Calculated properties

hexagonal AlAuB<sub>4</sub> (space group P6/mmm, no. 191), 6 GPa by DFT (PBEsol) => mean atomic volume 9.1 Å3/atom
GaAl3P3As (space group Pm) by GFN1-xTB (tight binding) => mean atomic volume 21.7 Å3/atom
tetragonal Au<sub>5</sub>Zn<sub>4</sub>Ge (space group P4/mmm, no. 123), 16 GPa by DFT (r2SCAN) => mean atomic volume 14.7 Å3/atom
trigonal YLuN<sub>2</sub> (space group P-3m1, no. 164), 8 GPa by optB88-vdW => mean atomic volume 13.4 Å3/atom
monoclinic aluminum niobate, uniaxial strain ∥ [010]: +1.6% by DFT (r2SCAN) => mean atomic volume 11.8 Å3/atom
tetragonal FePt<sub>2</sub>Rh (space group I-4m2, no. 119) by SevenNet-l3i5 (machine-learned potential) => mean atomic volume 14.5 Å3/atom
hexagonal Fe<sub>6</sub>BP<sub>2</sub> (space group P-62m, no. 189), without spin polarization by DFT (PBEsol) => mean atomic volume 9.9 Å3/atom
trigonal BAl<sub>3</sub>N<sub>3</sub>Sb (space group P3m1, no. 156) by rev-vdW-DF2 => mean atomic volume 13.2 Å3/atom
C4O2Se4 (space group P21/c) by HSE06+D3 => mean atomic volume 20.4 Å3/atom
tetragonal FeTi<sub>2</sub>Ge<sub>2</sub> (space group P4/mbm, no. 127) by GAM (remark: doubtful: it relaxed to a cell whose proportions differ from the given one's by over 8%) => mean atomic volume 14.9 Å3/atom
orthorhombic carbon diselenide (CSe<sub>2</sub>) (space group Pnma, no. 62) by r²SCAN+D3(BJ) => mean atomic volume 29.2 Å3/atom
trigonal KIrS<sub>2</sub> (space group P-3m1, no. 164) by DFT (r2SCAN) => mean atomic volume 20.3 Å3/atom